Calculated properties

formula	system	method	remark	result
H loss from adsorbed N2H4 to give NH2NH* and H* on Mo(110) after preadsorption of 1.7 C5H5 per nm²	1.75 nm² cell	RPBE//rev-vdW-DF2	-	ETS − EIS, with the adsorbed reactant as initial state 0.57 eV; transition-state energy relative to the separately adsorbed products 1.64 eV
reaction Ru(chd)(CO)3* → Ru(chd)(CO)2* + CO* on Ru(0001) precovered with 5.0 O per nm²	1.59 nm² cell, chd: 1,3-cyclohexadiene	optB88-vdW//rev-vdW-DF2	the same calculation in rev-vdW-DF2 missed its lab check on clean surfaces' barriers	ETS − EIS, with the adsorbed reactant as initial state 0.11 eV; transition-state energy referenced to the vapor-phase reactant -2.60 eV; coverage-induced shift of the transition-state energy from its clean-surface value, both relative to the gas phase 0.74 eV
the reaction Al(N(CH3)2)2(dmap)* → Al(N(CH3)2)(dmap)* + N(CH3)2* on Al/Ni-terminated NiAl(110)	dmap: 1-dimethylamino-2-propoxide	rev-vdW-DF2	this method missed its lab check	ETS − EIS, with the adsorbed reactant as initial state 0.51 eV; transition-state energy referenced to the vapor-phase reactant -2.01 eV
reaction Al(C2H5)(Cp)* → Al(Cp)* + C2H5* on Al-terminated θ-CuAl2(001)	-	optB88-vdW//rev-vdW-DF2	the same calculation in rev-vdW-DF2 missed its lab check; a bond is so stretched that an adsorbate may be little more than its pieces; the path may not begin at the reactant's pose	ETS − EIS, with the adsorbed reactant as initial state 0.41 eV
surface reaction IrH(PF3)3_ads → Ir(PF3)3_ads + H_ads on single-crystal Ir(111)	-	rev-vdW-DF2	this method missed its lab check	ETS − EIS, with the adsorbed reactant as initial state 0.03 eV
reaction H2* → 2 H* on Si-terminated hexagonal MoSi2(10-11)	-	rev-vdW-DF2	this method missed its lab check	ETS − EIS, with the adsorbed reactant as initial state 0.70 eV; transition-state energy referenced to the vapor-phase reactant 0.64 eV
dissociation of Mo(N(CH3)2)* into Mo* and N(CH3)2* on Si-terminated Mo3Si(110)	-	RPBE//rev-vdW-DF2	-	ETS − EIS, with the adsorbed reactant as initial state 0.67 eV
reaction (Cp)* → CHCHCHCHCH* on Rh(111) precovered with 9.9 O per nm²	1.01 nm² cell	RPBE//rev-vdW-DF2	the layer rearranges into a higher form than its reference, and a lower one may exist; the search may have missed a lower arrangement of the layer	ETS − EIS, with the adsorbed reactant as initial state 1.67 eV; reverse activation barrier from the adsorbed product 0.07 eV; coverage-induced shift of the transition-state energy from its clean-surface value, both relative to the gas phase 2.19 eV
CH3N* ⟶ CH2N* + H* at the Al-terminated (110) facet of γ-phase TiAl	-	r²SCAN+rVV10//rev-vdW-DF2	the same calculation in rev-vdW-DF2 missed its lab check; the slab's lower magnetic state isn't used	ETS − EIS, with the adsorbed reactant as initial state 1.04 eV
Al(C2H5)(acac)* decomposition to Al(C2H5)* and acac* over Al/Sc-terminated Al3Sc(111)	acac: acetylacetonate	rev-vdW-DF2	this method missed its lab check; the saddle has no imaginary mode on a rigid slab	ETS − EIS, with the adsorbed reactant as initial state 0.54 eV
the reaction CH3CHCHC* → CH2CHCHC* + H* on Si-terminated C49-TiSi2(021) (axes a < c < b)	-	r²SCAN+rVV10//rev-vdW-DF2	the same calculation in rev-vdW-DF2 missed its lab check	ETS − EIS, with the adsorbed reactant as initial state 1.49 eV
surface reaction CH2CHCHCHCHCH_ads → CH2CHCHCCHCH_ads + H_ads on single-crystal Cu(111)	-	RPBE//rev-vdW-DF2	-	ETS − EIS, with the adsorbed reactant as initial state 1.30 eV
the reaction Co(cyclo[CCHCHCHCH])* → Co* + cyclo[CCHCHCHCH]* on Al/Co-terminated CoAl(110)	-	optB88-vdW//rev-vdW-DF2	the same calculation in rev-vdW-DF2 missed its lab check; the saddle has no imaginary mode on a rigid slab	ETS − EIS, with the adsorbed reactant as initial state 0.71 eV
the reaction CH3CH(CH3)N* → CH3C(CH3)N* + H* on Si-terminated NiSi2(111)	-	RPBE//rev-vdW-DF2	-	ETS − EIS, with the adsorbed reactant as initial state 0.43 eV
the reaction Al(CH3)ClI* → AlClI* + CH3* on Al-terminated Al3Ti(110)	-	rev-vdW-DF2	this method missed its lab check	ETS − EIS, with the adsorbed reactant as initial state 0.33 eV; transition-state energy referenced to the vapor-phase reactant -1.57 eV
reaction Mo(NH3)(Cp)* → Mo(Cp)* + NH3* on Mo/N-terminated β-Mo2N(001)	-	RPBE//rev-vdW-DF2	-	ETS − EIS, with the adsorbed reactant as initial state 0.16 eV
*SiF2I → *SiFI + *F on the Ni/Si-terminated NiSi(111) facet	-	r²SCAN+rVV10//rev-vdW-DF2	the same calculation in rev-vdW-DF2 missed its lab check	ETS − EIS, with the adsorbed reactant as initial state 0.86 eV